Simulation summary

Calculations on the (010) face of lanthanum zinc nitride (La3ZnN) [No. 62] with r²SCAN yield a surface energy of 0.8 J/m2.

Calculations on the U-Pt compound UPt8 [No. 139] with r²SCAN yield an elongation of the equilibrium shape of 1.05, a flatness of the equilibrium shape of 1, a share of the equilibrium shape on its main form of face of 40.2 %, a mean surface energy of the equilibrium shape of 1.68 J/m², a formation energy of a 5 nm particle of -0.224 eV per atom and a sphericity of the equilibrium shape of 0.95.